Calculated properties

CsRbNb₂N₄ (F4̄3m)
functional: BEEF-vdW
volume: 22 Å3/atom

Ta₅W₃ (P4/mmm)
functional: hybrid DFT (HSE06)
calculated band gap Eg: 0.0 eV